Computed values

When Y-site Hf in PtRh2YB in P2/m (1 of 6 replaced) is calculated with HSE06 hybrid DFT, the substitution energy is 0.87 eV.
When Ga-site Zn (next to 4 P) in Ga2In5P5As2 in Cm (1 of 6 replaced) is calculated with r2SCAN+D3(BJ) (remark: doubtful), the substitution energy is 0.85 eV.
When Al-site Mg in B20 AlPt in P213 (1 of 16 replaced) is calculated with PET-OMat-S (machine-learned potential), the substitution energy is 0.54 eV.
We ran DFT (PBEsol) on Se-site As in a sheet of ZrSeTe (1 of 12 replaced) (remark: doubtful) and found that its substitution energy is 1.47 eV.
When Tl-site Ag in Tl2Li5 in R-3m (1 of 8 replaced) is calculated with r2SCAN+rVV10 (remark: doubtful: it includes the strain energy of another functional's geometry), the substitution energy is 0.58 eV.
When O-site Cl (next to 2 Zr) in TaZr2Ba3O9 in P-3m1 (1 of 18 replaced) is calculated with rev-vdW-DF2 (remark: doubtful: it includes the strain energy of another functional's geometry), the substitution energy is 4.25 eV.
When O-site S (next to 4 V) in V2Si2O7 in Fd-3m (1 of 28 replaced) is calculated with HSE06 hybrid DFT, the substitution energy is 5.66 eV.
We ran HSE06 hybrid DFT on Ti-site Nb (site 2 of 3) in ZnRu6Ti5 in C2/m (1 of 10 replaced) (remark: doubtful: it includes the strain energy of another functional's geometry) and found that its substitution energy is 0.36 eV.
We ran r2SCAN+rVV10 on Zr substituting for Ta in TiTa2Mo in Immm (1 in 18) (remark: doubtful: it includes the strain energy of another functional's geometry) and found that its substitution energy is 0.54 eV.
We ran DFT (PBEsol) on Cr substituting for Al (next to 8 Al and 4 Ti) in TiAl2 in I41/amd (1 in 16) and found that its substitution energy is 1.12 eV.
We ran HSE06 hybrid DFT on P substituting for C in TiNb2C2 in C2/c (1 in 12) (remark: doubtful: it includes the strain energy of another functional's geometry) and found that its substitution energy is 1.23 eV.
When O-site C (4-fold site) in CaIrO3-type magnesium metagermanate (1 of 30 replaced) is calculated with rSCAN (remark: doubtful: it includes the strain energy of another functional's geometry), the substitution energy is 8.49 eV.